First-principles data

Task: estimate the DFT-PBEsol result for MgZn2Te3 (Imm2) (+3% biaxial strain in the (001) plane).
Answer: directionally averaged hole effective mass (harmonic mean) 0.239 m_e, total energy per atom referenced to zero strain 8.254 meV per atom and mean in-plane stress (negative in compression) 1.442 GPa